Simulation summary

Q: What does Boltzmann equation in PET-MAD, on a structure that the potential relaxed and DFT didn't give for Ba₃SrB₈S₁₆ (P422) (temperature: 300)?
A: The 4ph share of the total scattering rate of heat-carrying phonons at 300 K (phonon BTE with an ML potential) is 6 % and the κ-weighted median phonon MFP (MLIP, BTE, 300 K) is 12.7 nm.

Q: What does Boltzmann equation in PET-OMat, on a structure that the potential relaxed and DFT didn't give for TlPb₃Er₇Te₁₄ (R3) (temperature: 300)?
A: The 4ph share of the total scattering rate of heat-carrying phonons at 300 K (phonon BTE with an ML potential) is 8 % and the κ-weighted median phonon MFP (MLIP, BTE, 300 K) is 27.2 nm.

Task: estimate the Boltzmann equation in PET-MAD, on a structure that the potential relaxed and DFT didn't result for LiCu2VS4 (Fmm2) (temperature: 300).
Answer: 4ph share of the total scattering rate of heat-carrying phonons at 300 K (phonon BTE with an ML potential) 13 % and κ-weighted median phonon MFP (MLIP, BTE, 300 K) 53.2 nm

Task: estimate the Boltzmann equation in PET-MAD, on a structure that the potential relaxed and DFT didn't result for Cs₂RbSbO₃ (P2₁3) (temperature: 300).
Answer: 4ph share of the total scattering rate of heat-carrying phonons at 300 K (phonon BTE with an ML potential) 14 % and κ-weighted median phonon MFP (MLIP, BTE, 300 K) 17.7 nm